Relaxed structures from a DFT study of P on N's site at the threading mixed (a+c) dislocation in AlN (P63mc)

They can include metastable forms and reference structures, such as a clean host or a free molecule. Learned potentials proposed many of the starting structures, and made any amorphous part.

The defect in the dipole's cell (Al336N335P, charge -2), relaxed in r2SCAN:
672
Lattice="18.421 -18.8895 1.8583 18.7425 18.8895 -2.6399 0 0 9.9566" pbc="T T T"
N 21.326 8.982 -1.513
N 22.915 11.652 -1.521
Al 27.489 7.238 -1.386
N 16.741 11.742 -1.446
N 19.859 11.694 -1.396
Al 13.516 9.922 -1.179
Al 25.946 9.851 -1.249
N 18.573 14.415 -1.17
N 21.614 14.373 -1.24
N 15.491 14.501 -1.196
Al 24.444 7.202 -1.069
Al 26.077 4.568 -1.041
Al 15.117 7.207 -1.007
Al 22.887 9.868 -0.981
Al 24.477 12.518 -0.993
Al 18.264 7.221 -0.882
Al 21.374 7.203 -0.904
Al 16.665 9.928 -0.932
Al 19.798 9.896 -0.873
Al 15.178 12.67 -0.893
N 20.437 17.104 -0.927
N 17.372 17.175 -0.896
Al 27.901 2.006 -0.82
Al 16.833 4.523 -0.803
Al 19.957 4.525 -0.774
Al 23.039 4.521 -0.847
Al 18.327 12.605 -0.75
Al 21.427 12.57 -0.791
Al 31.373 1.229 -0.694
Al 24.832 1.853 -0.7
Al 29.576 -0.566 -0.555
Al 34.523 1.072 -0.608
Al 18.67 1.829 -0.589
Al 21.755 1.826 -0.621
Al 26.616 -0.791 -0.456
Al 20.132 15.291 -0.52
Al 17.065 15.353 -0.509
N 31.919 4.729 -0.24
Al 18.943 18.021 -0.223
Al 9.446 0.457 -0.065
Al 33.418 3.719 -0.069
Al 28.505 -3.413 -0.046
N 7.095 4.406 -0.015
Al 6.563 0.779 0.07
Al 3.509 0.871 0.087
Al 13.178 -3.678 0.245
N 8.827 7.075 0.279
Al 5.431 3.534 0.397
N 28.988 4.648 0.363
N 10.389 9.864 0.392
Al 30.378 -6.256 0.538
N 10.375 4.26 0.473
N 27.448 7.247 0.496
Al 8.621 3.43 0.603
N 11.964 7.1 0.634
N 25.907 9.878 0.636
Al 11.771 -6.375 0.726
N 8.735 -4.671 0.655
Al 30.578 3.873 0.732
Al 7.188 6.197 0.69
N 13.532 9.906 0.741
N 7.185 -7.281 0.814
N 26.062 4.552 0.84
N 24.423 7.207 0.818
Al 29.03 6.393 0.927
N 15.133 7.186 0.908
N 22.863 9.886 0.911
N 24.427 12.559 0.894
Al 10.259 -9.024 0.997
Al 10.285 -3.878 1.024
N 32.757 -1.488 1.041
N 13.676 4.41 0.956
N 23.044 4.51 1.046
Al 10.362 6.118 1.027
N 18.273 7.212 1.023
N 21.371 7.202 0.992
N 16.673 9.926 0.979
N 19.79 9.906 1.027
N 15.173 12.666 1.015
N 27.923 1.943 1.07
N 16.853 4.499 1.105
N 19.971 4.511 1.126
Al 27.48 8.999 1.065
N 21.392 12.598 1.106
Al 8.754 -6.42 1.225
N 5.853 -4.582 1.194
Al 32.419 -3.329 1.202
N 31.398 1.39 1.207
N 24.847 1.828 1.198
Al 11.936 8.964 1.165
N 18.305 12.624 1.153
N 29.56 -0.584 1.309
N 34.527 1.088 1.296
N 12.498 1.615 1.328
N 15.598 1.769 1.309
N 18.688 1.809 1.313
N 21.771 1.809 1.279
Al 25.994 6.335 1.322
Al 13.55 11.747 1.33
N 26.626 -0.831 1.438
Al 27.647 3.735 1.396
Al 13.557 6.261 1.407
Al 24.419 8.978 1.39
N 20.062 15.33 1.376
N 16.964 15.379 1.385
N 7.812 -1.972 1.516
N 20.495 -0.898 1.508
N 23.566 -0.893 1.473
Al 12.156 3.445 1.535
Al 22.935 6.306 1.55
Al 15.083 9.02 1.46
N 4.757 -1.836 1.634
N 11.319 -1.331 1.639
N 14.343 -0.989 1.636
N 17.421 -0.909 1.559
Al 24.621 3.634 1.632
Al 16.717 6.32 1.597
Al 19.842 6.318 1.637
Al 18.226 9.021 1.595
Al 21.34 8.991 1.57
Al 22.924 11.649 1.568
Al 16.7 11.737 1.633
N 22.329 -14.389 1.719
N 19.222 -14.324 1.743
N 19.216 -3.604 1.737
N 22.291 -3.612 1.691
N 25.383 -3.594 1.703
Al 34.344 -0.741 1.693
Al 15.318 3.591 1.712
Al 21.548 3.617 1.744
Al 19.841 11.692 1.684
N 18.886 18.062 1.676
Al 7.406 -3.753 1.754
Al 31.331 -0.519 1.764
N 9.418 0.488 1.797
Al 26.457 0.998 1.834
Al 18.448 3.622 1.77
N 33.4 3.791 1.801
Al 21.572 14.358 1.843
Al 15.29 14.482 1.779
N 16.165 -14.254 1.908
N 20.932 -11.685 1.873
N 24.073 -11.746 1.919
N 22.536 -9.025 1.914
N 20.919 -6.314 1.854
N 24.033 -6.329 1.865
N 16.161 -3.625 1.862
N 28.504 -3.48 1.879
Al 23.357 0.922 1.908
Al 29.538 1.309 1.858
Al 18.478 14.407 1.886
Al 18.853 -17.959 1.979
N 17.839 -11.636 1.986
N 19.424 -8.988 1.956
N 25.675 -9.05 2.015
N 17.834 -6.299 1.958
N 27.179 -6.301 1.996
Al 4.43 -3.645 2.015
N 6.572 0.818 1.96
Al 14.122 0.842 2.009
N 3.528 0.899 1.987
Al 17.187 0.907 1.983
Al 20.268 0.915 1.957
Al 33.029 2.011 2.04
N 16.346 -8.967 2.141
N 13.151 -3.753 2.111
Al 22.072 -1.795 2.147
Al 25.158 -1.766 2.125
Al 28.249 -1.647 2.116
Al 20.384 17.082 2.148
Al 20.735 -15.294 2.231
N 14.776 -6.334 2.194
Al 18.997 -1.794 2.193
Al 11.176 0.526 2.182
Al 17.3 17.14 2.193
Al 17.676 -15.233 2.321
N 14.782 -11.583 2.268
Al 23.872 -4.503 2.34
Al 15.936 -1.817 2.28
Al 9.491 -1.48 2.345
Al 6.361 -1.017 2.3
N 5.455 3.568 2.304
Al 22.469 -12.621 2.424
N 30.397 -6.255 2.447
Al 17.724 -4.5 2.447
Al 20.78 -4.505 2.351
Al 27 -4.444 2.412
Al 12.896 -1.966 2.403
Al 3.27 -0.922 2.37
Al 19.374 -12.575 2.463
Al 20.975 -9.904 2.505
Al 24.091 -9.94 2.532
N 13.27 -8.966 2.468
Al 19.393 -7.198 2.516
Al 22.485 -7.217 2.465
Al 25.616 -7.213 2.539
N 8.639 3.437 2.495
N 30.442 3.705 2.507
Al 17.897 -9.876 2.627
N 11.719 -6.341 2.605
N 7.209 6.208 2.599
Al 16.318 -12.529 2.662
N 11.73 -11.59 2.695
Al 27.231 -9.971 2.71
Al 16.342 -7.197 2.699
Al 14.714 -4.548 2.66
Al 8.197 1.596 2.659
Al 5.117 1.741 2.674
Al 2.036 1.804 2.687
Al 28.753 -7.177 2.784
N 10.156 -3.659 2.793
Al 31.968 4.611 2.845
N 28.973 6.341 2.807
N 8.815 8.885 2.767
Al 14.845 -9.845 2.899
N 10.209 -8.995 2.878
N 27.434 8.969 2.947
Al 13.299 -7.209 3.027
Al 30.406 -4.375 2.975
Al 7.094 4.367 3.049
N 10.414 6.114 2.95
Al 13.311 -12.458 3.078
N 8.698 -6.362 3.104
Al 11.711 -4.557 3.121
N 32.178 -3.445 3.085
N 11.965 8.946 3.085
N 25.939 6.304 3.207
N 13.554 11.769 3.228
Al 11.792 -9.856 3.29
N 27.545 3.661 3.263
N 13.587 6.243 3.318
Al 8.791 7.064 3.344
N 24.382 8.961 3.278
N 12.141 3.45 3.428
N 22.895 6.284 3.444
N 15.1 9.021 3.372
Al 10.27 -7.253 3.472
N 24.554 3.597 3.524
Al 29.142 4.575 3.5
N 16.714 6.306 3.502
N 19.819 6.301 3.538
N 18.227 9.02 3.499
N 21.323 8.984 3.466
Al 10.335 9.849 3.478
N 22.912 11.653 3.457
N 16.719 11.757 3.544
N 7.302 -3.665 3.619
N 34.26 -0.746 3.568
N 31.307 -0.525 3.627
N 15.298 3.567 3.618
N 21.499 3.588 3.643
Al 10.413 4.293 3.558
Al 27.506 7.214 3.591
N 19.851 11.702 3.583
N 26.387 0.955 3.735
N 29.465 1.24 3.724
N 18.414 3.596 3.673
Al 11.947 7.126 3.696
Al 25.951 9.843 3.729
N 21.599 14.377 3.735
N 15.402 14.534 3.697
Al 8.851 -4.629 3.775
N 23.298 0.887 3.808
Al 13.498 9.956 3.817
N 18.532 14.433 3.784
N 18.872 -17.933 3.884
Al 7.231 -7.265 3.913
N 4.355 -3.597 3.906
N 14.095 0.805 3.904
N 17.15 0.872 3.882
N 20.22 0.882 3.857
N 33.019 2.048 3.906
Al 26.089 4.564 3.937
Al 24.448 7.199 3.91
N 22.021 -1.828 4.048
N 25.105 -1.801 4.027
N 28.195 -1.681 4.008
Al 13.652 4.461 4.018
Al 15.111 7.215 3.975
Al 16.657 9.938 4.049
Al 22.887 9.868 3.997
Al 24.477 12.516 3.984
N 20.417 17.112 4.048
N 20.754 -15.267 4.134
N 18.95 -1.829 4.091
Al 32.635 -1.653 4.055
N 11.156 0.555 4.056
Al 23.041 4.521 4.131
Al 18.261 7.225 4.097
Al 21.374 7.204 4.074
Al 19.795 9.9 4.104
Al 15.152 12.706 4.088
N 17.33 17.196 4.097
N 17.682 -15.206 4.215
N 20.733 -4.531 4.249
N 23.813 -4.533 4.243
N 15.891 -1.857 4.176
N 9.432 -1.374 4.245
N 6.303 -0.961 4.202
Al 27.879 1.997 4.188
Al 16.832 4.526 4.176
Al 19.957 4.526 4.204
Al 18.32 12.618 4.226
Al 21.424 12.572 4.188
N 22.478 -12.601 4.326
Al 5.855 -4.601 4.293
N 17.673 -4.531 4.339
N 26.88 -4.502 4.301
N 12.876 -2.022 4.281
N 3.213 -0.874 4.269
Al 31.343 1.29 4.261
Al 24.826 1.853 4.278
N 19.371 -12.556 4.358
N 20.962 -9.899 4.404
N 24.09 -9.943 4.439
N 19.359 -7.21 4.411
N 22.459 -7.231 4.367
N 25.592 -7.242 4.449
Al 29.588 -0.546 4.404
Al 34.466 0.994 4.37
Al 12.5 1.686 4.398
Al 15.583 1.803 4.384
Al 18.669 1.829 4.39
Al 21.752 1.827 4.358
N 16.303 -12.504 4.547
N 17.872 -9.869 4.518
N 14.648 -4.585 4.543
Al 26.607 -0.794 4.514
Al 20.117 15.295 4.452
Al 17.043 15.367 4.489
Al 17.381 -17.014 4.612
N 16.293 -7.212 4.587
Al 7.752 -2.045 4.616
Al 17.406 -0.885 4.638
Al 20.477 -0.88 4.587
Al 23.548 -0.872 4.551
N 8.147 1.662 4.55
N 1.993 1.847 4.586
N 5.078 1.789 4.573
N 28.704 -7.273 4.673
Al 4.713 -1.866 4.712
Al 11.288 -1.21 4.735
Al 14.33 -0.945 4.713
N 31.866 4.683 4.705
Al 19.249 -14.366 4.829
Al 22.343 -14.42 4.795
N 14.802 -9.854 4.784
N 29.899 -4.54 4.752
Al 19.201 -3.589 4.818
Al 22.264 -3.596 4.77
Al 25.331 -3.572 4.788
Al 28.367 -3.481 4.799
Al 18.925 18.028 4.761
N 13.26 -12.485 4.949
N 13.239 -7.237 4.91
Al 20.909 -6.304 4.932
Al 24.008 -6.314 4.936
Al 16.16 -3.602 4.949
Al 9.443 0.457 4.915
Al 33.397 3.708 4.905
Al 16.212 -14.306 5.001
Al 24.064 -11.758 4.989
Al 20.942 -11.701 4.953
Al 19.432 -8.99 5.038
Al 22.528 -9.023 4.989
Al 17.837 -6.291 5.042
N 11.625 -4.638 4.988
Al 6.558 0.78 5.049
N 7.094 4.407 4.964
Al 17.868 -11.658 5.072
Al 25.652 -9.046 5.081
Al 27.129 -6.271 5.062
Al 3.499 0.87 5.067
N 11.744 -9.882 5.171
Al 16.368 -8.975 5.232
Al 13.177 -3.68 5.224
Al 14.795 -6.32 5.289
Al 30.246 -6.31 5.303
N 8.826 7.081 5.261
Al 14.828 -11.626 5.37
N 10.211 -7.286 5.351
Al 5.428 3.535 5.376
N 29.054 4.566 5.361
N 10.379 9.887 5.391
N 10.377 4.265 5.453
N 27.463 7.222 5.467
Al 13.311 -8.99 5.563
N 8.732 -4.675 5.634
Al 8.621 3.433 5.582
N 11.966 7.116 5.612
N 25.915 9.867 5.613
Al 11.771 -6.379 5.706
Al 7.188 6.2 5.67
N 13.515 9.986 5.729
Al 11.795 -11.637 5.802
N 7.186 -7.286 5.793
Al 30.631 3.686 5.834
N 26.079 4.539 5.819
N 24.431 7.199 5.797
N 32.706 -1.499 5.917
N 13.676 4.416 5.935
Al 29.046 6.338 5.889
N 15.125 7.206 5.885
N 22.868 9.88 5.889
N 24.435 12.553 5.871
Al 10.263 -9.032 5.978
Al 10.284 -3.883 6
N 31.23 1.832 6.037
N 23.047 4.508 6.024
Al 10.364 6.127 6.005
N 18.272 7.216 6
N 21.374 7.199 5.97
Al 27.488 8.979 6.038
N 16.672 9.94 5.955
N 19.795 9.899 6.003
N 15.182 12.744 6.007
N 27.934 1.902 6.078
N 16.85 4.504 6.083
N 19.971 4.512 6.104
Al 11.939 8.992 6.14
N 18.328 12.619 6.13
N 21.404 12.592 6.085
Al 8.755 -6.424 6.204
N 5.848 -4.582 6.172
N 24.842 1.829 6.175
N 29.59 -0.607 6.292
N 34.454 1.101 6.267
N 12.498 1.617 6.306
N 15.597 1.771 6.287
N 18.686 1.81 6.291
N 21.768 1.81 6.257
Al 26.006 6.324 6.299
Al 13.478 11.908 6.308
N 20.134 15.33 6.348
N 23.555 -0.891 6.449
N 26.594 -0.817 6.405
Al 27.669 3.704 6.372
Al 13.556 6.271 6.385
Al 24.425 8.972 6.367
Al 15.069 9.055 6.43
N 17.176 15.378 6.378
N 17.333 -16.984 6.507
Al 32.558 -3.301 6.5
N 7.809 -1.972 6.494
N 17.419 -0.909 6.538
N 20.491 -0.897 6.487
Al 12.156 3.449 6.512
Al 22.939 6.303 6.527
Al 21.344 8.986 6.548
Al 22.933 11.642 6.545
N 4.749 -1.835 6.611
N 11.319 -1.329 6.617
N 14.342 -0.988 6.614
Al 24.626 3.633 6.609
Al 16.712 6.329 6.573
Al 19.841 6.319 6.615
Al 18.224 9.025 6.572
Al 16.7 11.75 6.6
N 22.324 -14.391 6.698
N 19.21 -14.334 6.723
Al 7.404 -3.754 6.731
N 19.212 -3.605 6.716
N 22.282 -3.611 6.672
N 25.358 -3.587 6.695
N 28.359 -3.424 6.685
Al 34.261 -0.74 6.678
Al 15.317 3.594 6.69
Al 18.446 3.624 6.747
Al 21.549 3.618 6.721
Al 19.853 11.678 6.66
N 18.937 18.078 6.654
N 20.915 -6.316 6.833
N 24.025 -6.328 6.843
Al 30.116 -4.178 6.809
N 16.16 -3.626 6.841
N 9.417 0.488 6.777
Al 26.447 1.001 6.817
Al 29.599 1.232 6.825
N 33.381 3.829 6.788
Al 21.615 14.352 6.821
N 16.153 -14.263 6.885
N 20.928 -11.688 6.852
N 24.072 -11.746 6.898
N 19.421 -8.99 6.934
N 22.533 -9.027 6.893
N 17.831 -6.302 6.936
Al 31.161 -1.275 6.937
N 6.567 0.819 6.938
Al 20.266 0.916 6.936
Al 23.353 0.924 6.887
Al 18.597 14.387 6.884
Al 15.53 14.546 6.868
Al 18.835 -17.971 6.963
N 17.834 -11.641 6.963
N 25.673 -9.046 6.993
N 27.158 -6.273 6.976
Al 4.425 -3.645 6.991
Al 14.122 0.843 6.987
N 3.518 0.901 6.965
Al 17.186 0.908 6.961
Al 32.94 2.047 6.997
N 16.341 -8.973 7.12
N 13.152 -3.753 7.089
Al 22.066 -1.795 7.127
Al 25.14 -1.76 7.108
Al 28.186 -1.624 7.057
Al 20.417 17.081 7.125
Al 17.359 17.156 7.147
Al 20.728 -15.297 7.21
N 14.775 -6.337 7.173
N 30.305 -6.165 7.198
Al 18.995 -1.794 7.172
Al 11.175 0.528 7.16
Al 17.657 -15.254 7.296
N 14.772 -11.599 7.251
Al 20.776 -4.506 7.331
Al 23.861 -4.504 7.323
Al 15.935 -1.817 7.259
Al 9.491 -1.481 7.322
Al 6.359 -1.017 7.278
Al 3.262 -0.921 7.347
N 5.453 3.57 7.282
Al 19.368 -12.581 7.44
Al 22.467 -12.622 7.403
N 13.267 -8.972 7.446
Al 22.482 -7.218 7.443
Al 17.722 -4.502 7.426
Al 26.979 -4.426 7.401
Al 12.895 -1.965 7.381
Al 20.972 -9.906 7.484
Al 24.091 -9.938 7.51
Al 19.391 -7.2 7.495
Al 25.615 -7.208 7.516
N 8.638 3.438 7.473
Al 16.313 -12.537 7.641
Al 17.894 -9.88 7.605
N 11.72 -6.343 7.583
Al 14.714 -4.55 7.638
Al 8.195 1.597 7.637
N 30.433 3.831 7.625
N 7.213 6.215 7.578
N 11.729 -11.603 7.675
Al 27.23 -9.96 7.696
Al 16.34 -7.201 7.677
Al 28.78 -7.114 7.739
Al 5.113 1.742 7.651
Al 2.025 1.806 7.665
N 10.159 -3.66 7.768
N 28.947 6.391 7.769
Al 14.839 -9.856 7.876
N 10.212 -9.002 7.857
Al 31.972 4.681 7.851
N 10.416 6.117 7.927
N 27.426 8.983 7.923
Al 13.294 -12.506 8.043
Al 13.298 -7.213 8.005
Al 7.094 4.371 8.027
N 8.702 -6.366 8.081
Al 11.713 -4.558 8.098
N 11.977 8.942 8.056
N 32.935 -3.012 8.213
N 27.53 3.666 8.238
N 25.935 6.308 8.187
N 13.588 11.737 8.243
Al 11.792 -9.869 8.27
N 13.589 6.241 8.296
Al 8.798 7.075 8.321
N 15.117 9.006 8.341
N 24.382 8.963 8.256
N 12.141 3.451 8.405
N 22.893 6.282 8.422
Al 10.368 9.882 8.439
Al 10.271 -7.259 8.45
N 24.549 3.596 8.501
Al 10.412 4.294 8.534
Al 29.076 4.652 8.465
N 16.718 6.302 8.478
N 19.82 6.299 8.515
N 18.234 9.014 8.476
N 7.313 -3.667 8.594
N 31.334 -0.58 8.646
N 34.385 -0.603 8.565
N 15.299 3.567 8.597
N 21.499 3.587 8.62
N 26.398 0.958 8.717
N 29.515 1.24 8.718
N 18.415 3.595 8.651
Al 11.947 7.124 8.672
Al 8.858 -4.633 8.751
N 20.223 0.881 8.836
N 23.303 0.887 8.788
N 18.849 -17.927 8.864
Al 7.238 -7.274 8.889
N 4.383 -3.599 8.88
N 14.097 0.806 8.882
N 17.151 0.872 8.86
N 33.002 2.065 8.896
N 22.028 -1.828 9.027
N 25.114 -1.796 9.01
N 28.182 -1.672 8.958
N 11.158 0.556 9.034
Al 13.652 4.46 8.996
N 20.749 -15.265 9.111
N 18.954 -1.828 9.07
Al 32.842 -1.488 9.124
N 17.669 -15.204 9.187
N 20.746 -4.53 9.229
N 23.851 -4.53 9.225
N 15.894 -1.856 9.154
N 9.437 -1.375 9.222
N 6.314 -0.962 9.179
N 3.236 -0.872 9.245
N 19.372 -12.555 9.335
N 22.48 -12.598 9.305
N 22.471 -7.227 9.346
Al 5.873 -4.607 9.27
N 17.679 -4.529 9.318
N 27.011 -4.459 9.317
N 12.878 -2.021 9.259
N 20.966 -9.897 9.382
N 24.098 -9.935 9.417
N 19.364 -7.207 9.39
N 25.628 -7.224 9.43
Al 12.501 1.686 9.376
Al 15.584 1.803 9.362
N 16.306 -12.495 9.527
N 17.876 -9.865 9.496
N 14.651 -4.583 9.521
Al 23.554 -0.873 9.532
N 8.15 1.662 9.528
N 5.085 1.79 9.55
Al 17.344 -17.013 9.579
N 27.252 -9.981 9.609
N 16.297 -7.206 9.564
Al 7.759 -2.047 9.594
Al 17.408 -0.884 9.616
Al 20.481 -0.88 9.566
N 2.008 1.853 9.563
N 28.818 -7.184 9.675
P 30.68 -4.132 9.666
Al 22.284 -3.596 9.748
Al 4.729 -1.868 9.689
Al 11.29 -1.21 9.713
Al 14.332 -0.945 9.691
Al 19.242 -14.367 9.804
Al 22.341 -14.419 9.772
N 14.807 -9.839 9.76
Al 19.209 -3.588 9.796
Al 25.383 -3.566 9.763
N 13.264 -12.446 9.922
Al 20.942 -11.7 9.93
N 13.24 -7.231 9.888
Al 20.916 -6.303 9.91
Al 24.027 -6.312 9.916
Al 16.163 -3.6 9.927
Al 16.208 -14.297 9.978
Al 24.067 -11.753 9.967
Al 19.436 -8.987 10.016
Al 22.533 -9.021 9.967
Al 17.842 -6.289 10.02
Al 27.182 -6.259 10.047
N 11.625 -4.634 9.966
Al 17.871 -11.654 10.051
Al 25.662 -9.036 10.063
N 11.743 -9.866 10.15
Al 16.373 -8.968 10.209
Al 14.834 -11.606 10.34
N 10.211 -7.28 10.329
Al 14.798 -6.317 10.267
Al 13.313 -8.983 10.54
Al 11.785 -11.621 10.769
N 17.368 -16.94 11.478
